First-principles data

| Crystal | Symmetry | Method | Result |
|---|---|---|---|
| As16S17 | P2 | HSE06 | theoretical E_gap 2.95 eV |
| L10 NiPt | P4/mmm | r2SCAN | elongation of the equilibrium crystal shape 1; degree of flatness of the equilibrium particle shape 1.01; Wulff-shape surface energy Σγ_hkl A_hkl/ΣA_hkl 1.85 J/m²; 5 nm particle formation energy 0.069 eV per atom; Wadell sphericity of the Wulff polyhedron 0.91 |
| beta-gallia | C2/m | r2SCAN | elongation of the equilibrium crystal shape 1.28; degree of flatness of the equilibrium particle shape 1.494; area fraction of the dominant facet family in the Wulff shape 41 %; Wulff-shape surface energy Σγ_hkl A_hkl/ΣA_hkl 0.94 J/m²; 5 nm particle formation energy -1.997 eV per atom; Wadell sphericity of the Wulff polyhedron 0.82 |
| Cu2GeTeS2 | Cc | r2SCAN | bulk modulus B0 69 GPa |